Computed values

tetragonal Ba$_{4}$Sr$_{5}$Ir (space group I4/mmm)
functional: r2SCAN
11 component of the elastic stiffness tensor in Voigt notation: 22.0 GPa
12 component of the elastic stiffness tensor in Voigt notation: 2.0 GPa
13 component of the elastic stiffness tensor in Voigt notation: 7.6 GPa
33 component of the elastic stiffness tensor in Voigt notation: 22.3 GPa
44 component of the elastic stiffness tensor in Voigt notation: 8.6 GPa
66 component of the elastic stiffness tensor in Voigt notation: 3.9 GPa

monoclinic Sc$_{4}$GeBiSe$_{2}$ (space group P2/m)
functional: r2SCAN
CIE 1976 lightness: 70
a*: 0.00
b* (CIELAB color): 4
metric chroma C*$_{ab}$: 4

monoclinic Cs$_{3}$CaF$_{7}$ (space group Cm)
functional: HSE06
theoretical lowest direct bandgap: 2.90 eV

monoclinic Tl$_{2}$CeScTe$_{4}$ (space group P2/m)
functional: r²SCAN+rVV10
ΔE$_{hull}$: 21 meV atom⁻¹
atomization energy per atom: 4.05 eV atom⁻¹
theoretical density: 6.76 g/cm^3
spin-orbit-corrected formation energy per atom: -1.102 eV atom⁻¹